Computed values

| crystal | symmetry | theory | result |
|---|---|---|---|
| Rb$_{2}$GeBr$_{2}$Cl$_{4}$ | I4/mmm, #139 | r2SCAN+rVV10 | electron occupation of the 4p subshell per rubidium atom 6.0; mean energy of the filled rubidium 4p states measured from the valence band edge -8.94 eV; electron occupation of the 4s subshell per germanium atom 1.2; mean energy of the filled germanium 4s states measured from the valence band edge -9.19 eV; electron occupation of the 4p subshell per germanium atom 2.0; electron occupation of the 4p subshell per bromine atom 5.4 |
| Sr$_{2}$RhPdH$_{6}$ | I4/mmm, #139 | r²SCAN | electron occupation of the 4d subshell per rhodium atom 8.5; barycentre of the filled part of the Rh 4d band referenced to the Fermi energy -3.35 eV; electron occupation of the 4d subshell per palladium atom 9.5; barycentre of the filled part of the Pd 4d band referenced to the Fermi energy -3.12 eV; electron occupation of the 1s subshell per hydrogen atom 1.3; barycentre of the filled part of the H 1s band referenced to the Fermi energy -5.81 eV |
| Sr$_{2}$ScGaO$_{5}$ | Ima2, #46 | r²SCAN | electron occupation of the 3d subshell per scandium atom 1.2; mean energy of the filled scandium 3d states measured from the valence band edge -2.27 eV; electron occupation of the 4s subshell per gallium atom 0.5; mean energy of the filled gallium 4s states measured from the valence band edge -5.74 eV; electron occupation of the 4p subshell per gallium atom 0.8; mean energy of the filled gallium 4p states measured from the valence band edge -3.36 eV |
| NaTl$_{2}$MoF$_{6}$ | Fm$\bar{3}$m, #225 | r2SCAN+U | electron occupation of the 6s subshell per thallium atom 1.9; mean energy of the filled thallium 6s states measured from the valence band edge -3.43 eV; electron occupation of the 6p subshell per thallium atom 0.4; mean energy of the filled thallium 6p states measured from the valence band edge -4.43 eV; electron occupation of the 4d subshell per molybdenum atom 3.9; mean energy of the filled molybdenum 4d states measured from the valence band edge -2.43 eV |
| NiCo$_{3}$(PO$_{4}$)$_{4}$ | Pm, #6 | r2SCAN+U | electron occupation of the 3d subshell per nickel atom 8.0; mean energy of the filled nickel 3d states measured from the valence band edge -3.13 eV; electron occupation of the 3d subshell per cobalt atom 6.7; mean energy of the filled cobalt 3d states measured from the valence band edge -4.69 eV; electron occupation of the 3p subshell per phosphorus atom 1.0; mean energy of the filled phosphorus 3p states measured from the valence band edge -5.14 eV |
| NH$_{4}$ZrSnF$_{7}$ | Pmna, #53 | r²SCAN | electron occupation of the 5s subshell per tin atom 1.7; mean energy of the filled tin 5s states measured from the valence band edge -3.09 eV; electron occupation of the 5p subshell per tin atom 0.9; mean energy of the filled tin 5p states measured from the valence band edge -3.52 eV; electron occupation of the 2p subshell per fluorine atom 5.6; mean energy of the filled fluorine 2p states measured from the valence band edge -4.06 eV |
| TiRhSn | Cm, #8 | r²SCAN | electron occupation of the 3d subshell per titanium atom 2.8; mean energy of the filled titanium 3d states measured from the valence band edge -1.93 eV; electron occupation of the 4d subshell per rhodium atom 8.4; mean energy of the filled rhodium 4d states measured from the valence band edge -3.06 eV; electron occupation of the 5s subshell per tin atom 1.4; mean energy of the filled tin 5s states measured from the valence band edge -8.02 eV |
| Pu$_{2}$C$_{2}$Br | C2/c, #15 | r²SCAN | electron occupation of the 6d subshell per plutonium atom 1.9; barycentre of the filled part of the Pu 6d band referenced to the Fermi energy -3.82 eV; electron occupation of the 5f subshell per plutonium atom 5.3; barycentre of the filled part of the Pu 5f band referenced to the Fermi energy -1.12 eV; electron occupation of the 2p subshell per carbon atom 2.9; barycentre of the filled part of the C 2p band referenced to the Fermi energy -4.17 eV |
| Y$_{2}$Ag$_{3}$Sn | Fmmm, #69 | r²SCAN | electron occupation of the 5p subshell per tin atom 3.4; barycentre of the filled part of the Sn 5p band referenced to the Fermi energy -2.38 eV |
| Ni$_{4}$Rh$_{3}$Ir$_{4}$ | Immm, #71 | r²SCAN | electron occupation of the 3d subshell per nickel atom 8.8; barycentre of the filled part of the Ni 3d band referenced to the Fermi energy -1.97 eV; electron occupation of the 4d subshell per rhodium atom 8.2; barycentre of the filled part of the Rh 4d band referenced to the Fermi energy -3.32 eV; electron occupation of the 5d subshell per iridium atom 7.9; barycentre of the filled part of the Ir 5d band referenced to the Fermi energy -3.96 eV |
| BaCu9Sn4 | I4/mcm | r²SCAN | electron occupation of the 5p subshell per barium atom 6.0; barycentre of the filled part of the Ba 5p band referenced to the Fermi energy -13.53 eV; electron occupation of the 3d subshell per copper atom 9.8; barycentre of the filled part of the Cu 3d band referenced to the Fermi energy -3.24 eV; electron occupation of the 5s subshell per tin atom 1.5; barycentre of the filled part of the Sn 5s band referenced to the Fermi energy -7.90 eV |
| Hf3Zr3MnTe2 | P-62m | r²SCAN | electron occupation of the 5s subshell per tellurium atom 1.6; barycentre of the filled part of the Te 5s band referenced to the Fermi energy -13.31 eV; electron occupation of the 5p subshell per tellurium atom 4.2; barycentre of the filled part of the Te 5p band referenced to the Fermi energy -5.24 eV |
| Sc3AsN | Cmcm | r²SCAN | electron occupation of the 3d subshell per scandium atom 1.8; barycentre of the filled part of the Sc 3d band referenced to the Fermi energy -2.16 eV; electron occupation of the 4s subshell per arsenic atom 1.6; barycentre of the filled part of the As 4s band referenced to the Fermi energy -11.47 eV; electron occupation of the 4p subshell per arsenic atom 4.1; barycentre of the filled part of the As 4p band referenced to the Fermi energy -3.48 eV |
| CuAuIn2S4 | Fmm2 | r²SCAN | electron occupation of the 5p subshell per indium atom 1.5; electron occupation of the 3p subshell per sulfur atom 4.7; mean energy of the filled sulfur 3p states measured from the valence band edge -3.53 eV |
| AgMn(PO$_{4}$)$_{2}$ | P$\bar{1}$, #2 | r2SCAN+U | electron occupation of the 4d subshell per silver atom 9.5; mean energy of the filled silver 4d states measured from the valence band edge -2.61 eV; electron occupation of the 3d subshell per manganese atom 4.7; mean energy of the filled manganese 3d states measured from the valence band edge -4.33 eV; electron occupation of the 3p subshell per phosphorus atom 1.0; mean energy of the filled phosphorus 3p states measured from the valence band edge -5.22 eV |
| LuGaF$_{6}$ | Fm$\bar{3}$m, #225 | r²SCAN | electron occupation of the 4p subshell per gallium atom 0.5; mean energy of the filled gallium 4p states measured from the valence band edge -3.68 eV; electron occupation of the 2p subshell per fluorine atom 5.6; mean energy of the filled fluorine 2p states measured from the valence band edge -2.03 eV |